Simulation summary

1. ZrCoGe [No. 129]: WC DOS within ~0.2 eV of EF 0.902 states/eV per atom
2. In3Se2S2(001) surface [No. 12], slab thickness = 6.6 Å: r2SCAN meta-GGA workfunction 4.7 eV
3. Ta2Ir2AlSb(110) surface [No. 122], slab thickness = 4.3 Å: HSEsol (remark: doubtful: it includes the strain energy of another functional's geometry) specific surface energy 2.5 J m⁻²
4. Nb14RuPt [No. 65]: r2SCAN meta-GGA a 6.554 angstrom, b-axis lattice constant 9.310 angstrom, c lattice constant 9.153 angstrom
5. ScZrCoGe2 [C2/m], neutral Zr interstitial, 30-atom cell: DFT (PBEsol) DOS within ~0.4 eV of EF 0.592 states/eV per atom
6. LaTiNbO6 [C2], S substituting for O (site 2 of 6), 1 in 24: HSE06 hybrid DFT (remark: doubtful: the cells may differ in a second way, such as a distortion that only some of them made, so their differences needn't come from the stated change) calculated largest Eg near the Fermi energy 3.665 eV, calculated energy gap between occupied and unoccupied states 3.665 eV
7. ordered Sr0.5Ca0.5AuSn(11-20) surface [No. 164], slab thickness = 9.6 Å: HSE06 hybrid DFT DOS within ~0.2 eV of EF 0.281 states/eV per atom
8. SrLaAsS(11-20) surface [No. 160], slab thickness = 8.6 Å: MACE-MPA-0+D3(BJ) (machine-learned potential) specific surface energy 1.1 J m⁻²
9. Hf4GeC2Bi(11-20) surface [No. 187], slab thickness = 6.7 Å: PET-OMAD-S (machine-learned potential) specific surface energy 2.0 J m⁻²
10. CaCuO2 [No. 123], hafnium-for-calcium substitution (Hf_Ca), on 1 of 8 sublattice sites: r2SCAN meta-GGA (remark: doubtful) substitution energy -1.8 eV
11. Cd3Se2Te(010) surface [No. 43], slab thickness = 19.8 Å: HSE06 hybrid DFT VBM depth below vacuum 6.1 eV
12. ZrNb2MoS8 [Imm2]: rVV10 (remark: doubtful) DOS within ~0.4 eV of EF 0.589 states/eV per atom
13. La3ScO [No. 166]: DFT-LDA DOS within ~0.4 eV of EF 0.971 states/eV per atom
14. InAl5As6 [No. 5]: r2SCAN meta-GGA a 12.84 angstrom, b-axis lattice constant 5.744 angstrom, c lattice constant 8.129 angstrom, calculated density 4.083 g/cc, avg. NN distance rNN 2.469 angstrom, β angle of the conventional unit cell 108.4 deg
15. Co3RuNi2Ga6 [No. 107]: DFT (PBEsol) calculated density 9.418 g/cc, avg. NN distance rNN 2.483 angstrom, a 4.115 angstrom, c lattice constant 16.94 angstrom, average bond length from Co to its 8 closest atoms 2.491 angstrom, average bond length from Ru to its 8 closest atoms 2.523 angstrom
16. Pb3Cd3S5Se [No. 1], neutral sulfur on the lead site (S_Pb) (site 2 of 3), 24 atoms per supercell, pure elements as reference: HSE06 hybrid DFT (remark: doubtful: it includes the strain energy of another functional's geometry) defect formation enthalpy ΔHf 1.9 eV